First-principles data

With DFT-PBEsol, we obtain for a suspended (110)-oriented film, 1.2 nm in thickness, of CoAl (Pm3̄m) (6 atomic planes, ordered array of 8.9 F adatoms per nm² on the upper surface) a height of F above the film's highest atom of 1.21 Å, a shortest distance from adsorbed F to Al of 1.98 Å and a shortest distance from adsorbed F to Co of 2.09 Å.
Calculations on a suspended (001)-oriented film, 0.64 nm in thickness, of TiSi₂ (Fddd) (3-atomic-layer slab with an ordered overlayer of 5.1 F atoms per nm² adsorbed on its upper surface, axes chosen so that a < b < c) with DFT-r2SCAN (remark: magnetic here, unlike the bulk, perhaps spuriously) yield a height of F above the film's highest atom of 1.79 Å and a shortest distance from adsorbed F to Ti of 1.79 Å.
Calculations on a suspended (111)-oriented film, 1.23 nm in thickness, of CoSi₂ (Fm3̄m) (12 atomic layers, Si termination top and bottom, bulk-truncated d12(Si–Co) = 0.77 Å, ordered F adatoms (8.2 nm⁻²) on the top face only) with DFT-r2SCAN yield a height of F above the film's highest atom of 1.60 Å and a shortest distance from adsorbed F to Si of 1.60 Å.